DFT results

With r2SCAN shifted to the HSE06 gap, we obtain for Li3Sr2TaN4 (Pnnm) a refractive index at long wavelengths of 2.25, an electronic permittivity of 5.05, a refractive index at 589 nm of 2.35, a birefringence at long wavelengths of 0.063, a birefringence at 589 nm of 0.088 and a Abbe number of 16.